Simulation summary

When a substitutional chlorine impurity at the carbon site (ClC) in 3C-SiC (3C polytype, charge +2, spin 1/2, about Td symmetry, nucleus: Cl with 4 Si at 2.30 to 2.31 Å, part of the defect, 2.3 Å from the atom with the most spin) is calculated with DD-PBE0 on HSE06 geometries (remark: the cell is far too small for this state), the quadrupole coupling eQVzz/h of ³⁵Cl is 0.00 MHz and the net spin on the atom (in its Voronoi cell) is 0.011 electrons. We ran transition-state theory on rev-vdW-DF2//r2SCAN+rVV10 on the reaction Hhfac → C5HF6O2* + H* (by C-H scission; Hhfac = hexafluoroacetylacetone (enol)) on bare Cu(111) (0.88 nm² cell, gas at 10 Pa) (remark: this method missed its lab check on sticking probabilities; with estimated vibrations) and found that its log10 of the rate constant of the reaction from the adsorbed state in s⁻¹ (250 °C) is 2.8. When the reaction Mo(CO)6 → Mo(CO)5* + CO at a full inhibitor layer of iodoethane (bound by EtI + H* → C2H5* + HI; 4.5 per nm²) on amorphous Al2O3 with 7.2 OH/nm² (1.11 nm² cell, gas at 10 Pa) is calculated with transition-state theory on optB88-vdW//r2SCAN+rVV10 (remark: not checked against measurements; no saddle was found; one patch of a glass that a learned potential made; the products lie above the transition state; the slab has a lower form; with estimated vibrations), the log10 of the net rate per site in s⁻¹, ignoring competing reactions (150 °C) is -17.0, the log10 of the net rate per site in s⁻¹, ignoring competing reactions (250 °C) is -13.8 and the log10 of the net rate per site in s⁻¹, ignoring competing reactions (350 °C) is -11.5. We ran DFT-r2SCAN on Li on Ru's site at the top of the slip by 1/3[1-100] on (0001) in Ru (P63/mmc) and found that its Bader charge of Li (on the site nearest the fault plane) is 0.84 e, its distance from Li to its nearest atom (on the site nearest the fault plane) is 2.615 Å, its Bader charge of Li (far from the fault) is 0.83 e, its distance from Li to its nearest atom (far from the fault) is 2.656 Å and its relaxation volume (far from the fault) is -1.3 Å³. When (Be, Ta) co-doped rutile TiO2 with 1 Be and 2 Ta on Ti sites in 16 formula units (lowest arrangement found, stress-free, space group Cm, the ideal rutile cell's axes a ≤ b) is calculated with DFT-PBEsol (remark: the same calculation in r2SCAN+rVV10 missed its lab check; the rutile cell is partly reconstructed; the rutile cell can't hold a distortion that may lower it; the cell is polar, so this may be a frozen ferroelectric's response; undoped rutile TiO2 comes out much too soft), the soft-mode frequency along a is 65 cm-1, the soft-mode frequency along b is 72 cm-1, the soft-mode frequency along c is 61 cm-1, the soft-mode share of the ionic permittivity along a is 0.15, the soft-mode share of the ionic permittivity along b is 0.18 and the soft-mode share of the ionic permittivity along c is 0.51. We ran optB88-vdW//rev-vdW-DF2 on CNH2* → CNH* + H* on Rh(111) (remark: the same calculation in rev-vdW-DF2 missed its lab check) and found that its activation barrier from the adsorbed reactant is 1.42 eV. When Mo thermal ALD on Mo(321) with MoF6 as the precursor and HCOOH as the co-reactant (doses: 10 Pa for 2 s then 100 Pa for 10 s, with 5 s purges) is calculated with a mean-field microkinetic model on optB88-vdW//rev-vdW-DF2 (worse than guessing on published processes) (remark: this model missed its lab check; every site acts as a step edge in the model; no growth of Mo, with solid MoF3 favoured; that may be false, as this functional puts deposition too far uphill), the net Mo growth per cycle (100 °C) is 0.00 atoms/nm², the net Mo growth per cycle (200 °C) is 0.00 atoms/nm², the net Mo growth per cycle (300 °C) is 0.00 atoms/nm² and the net Mo growth per cycle (400 °C) is 0.00 atoms/nm². When *Mo(NH)Cl → *Mo(HCl)N on β-Mo2N(001) (Mo/N termination) is calculated with rev-vdW-DF2 (remark: this method missed its lab check; a lower path, on which other bonds change too, may exist; a much lower path may exist), the activation barrier from the adsorbed reactant is 3.12 eV. When a silicon monovacancy (VSi) in low quartz (SiO2) (net spin 0 μB at charge 0 and 1 μB at charge -1, in a metastable form at charge 0) is calculated with DD-r2SCAN (remark: may be a broken-symmetry spin state; one charge is never the lowest (negative U); such values missed their lab check), the vertical emission energy if radiative (electron capture at charge 0) is 3.65 eV, the vertical photoionization energy (electron release from charge -1) is 7.93 eV, the vertical emission energy if radiative (hole capture at charge -1) is 2.65 eV and the vertical photoionization energy (hole release from charge 0) is 6.93 eV. When the gas-phase dissociative ionization e⁻ + MnI(CO)2 → Mn(CO)2⁺ + I + 2 e⁻ is calculated with ωB97M-V//ωB97X-D3(BJ) (remark: not checked against measurements), the thermochemical threshold energy at 0 K is 9.39 eV. When gaseous TeH(NEtMe) (name: (ethylmethylamido)hydridotellurium) is calculated with CCSD(T)//ωB97X-D3(BJ) (remark: not checked against measurements), the vertical ionization energy is 8.28 eV, the adiabatic electron affinity (the anion is in loosely held pieces) is 0.63 eV and the anion vertical detachment energy (the anion is in loosely held pieces) is 2.34 eV. We ran DFT-r2SCAN on a substitutional fluorine impurity (F_O) in amorphous InGaZnO4 prepared by melt quenching at 270 K/ps (charge -1, as a fluoride ion, with two electrons trapped near it, with F bonded to Ga at 2.05 Å, Ga at 2.09 Å, Zn at 2.21 Å) (remark: a learned potential made the glass; the ion has left its site, so it's more like an interstitial near a neutral vacancy) and found that its highest harmonic wavenumber of the defect's atoms, with the host held is 346 cm-1 and its Bader charge of that F is -0.81 e. We ran DFT-r2SCAN on an O atom (bonded to 1 Ga and 3 Zn; 2.72 Å from the defect) at an O vacancy holding one H (charge +1; as H on metal; the missing O was bonded to 1 In, 1 Ga and 2 Zn; nearest metals Zn at 2.0 Å, Zn at 2.0 Å, Ga at 2.2 Å, In at 2.9 Å and Zn at 3.1 Å) in amorphous multicomponent oxide with In, Ga and Zn cations in a mole ratio of 2:1:2 (remark: such values missed their lab check; a learned potential made the glass; includes a lasting rearrangement of the glass) and found that its quadrupole coupling C_Q of ¹⁷O is -4.06 MHz and its field-gradient asymmetry η is 0.45. When LuAgSi (No. 189) (r2SCAN structure) is calculated with LAK, the product ρλ of resistivity and mean free path (constant mean free path, along a) is 118 ×10⁻¹⁶ Ω m², the product ρλ of resistivity and mean free path (constant mean free path, along c) is 53.8 ×10⁻¹⁶ Ω m² and the product ρλ of resistivity and mean free path (constant mean free path, from the conductivity's mean over directions) is 84.3 ×10⁻¹⁶ Ω m². When an O atom (bonded to 1 In, 1 Ga and 2 Zn; to 1 Ga and 2 Zn without the defect; 3.78 Å from the defect) at an O vacancy holding one H (charge -1; as H on metal; the missing O was bonded to 1 In, 2 Ga and 1 Zn; nearest metals Zn at 1.8 Å, In at 2.2 Å, Ga at 2.4 Å, Ga at 3.1 Å and Zn at 3.4 Å) in amorphous multicomponent oxide with In, Ga and Zn cations in a mole ratio of 1:2:1 is calculated with DFT-r2SCAN (remark: not checked against measurements; a learned potential made the glass; it may ionize in a larger cell; metals trap two of the electrons, and in HSE06 such forms are almost never as stable as charge +1; without the cell's charged background, about 0.2 eV higher per unit of positive charge; with the core hole its sign may differ), the initial-state O 1s binding-energy shift (relative to its element's mean in the defect-free film) is -0.04 eV and the initial-state O 1s binding-energy shift (relative to the same atom without the defect) is 0.32 eV. We ran PBEsol on r2SCAN+rVV10 geometries on a polar o-phase (Pca21) HfO2 (001) film with 6 layers of metal ions and vacuum on both sides (polar axis c, with 1 H2O taken up on each face and 1 × (H⁺ taken off on the positive face and H⁺ added on the negative face) per 26 Å² cell) (remark: not checked against measurements) and found that its surface energy (mean of both faces, relative to the crystal and free H2O at 0 K) is 0.69 J/m², its energy relative to the bulk monoclinic (P21/c) phase and free H2O at 0 K is 247.4 meV per cation and its energy of the crystal that it was cut from relative to the bulk monoclinic (P21/c) phase is 60.0 meV per cation.